Compound & Symmetry & Case & Theory & Lowest optical phonon at the zone centre (negative if imaginary) [cm⁻¹] \\
\hline
HfIn3N4 & Pm-3m, No. 221 & on the lattice of HfSc3N4 & MACE-MPA-0 (machine-learned potential) & 94.07 \\
delta1-MoN & - & +1.5% biaxial strain in the (0001) plane & PET-OMat-S (machine-learned potential) & 373.6 \\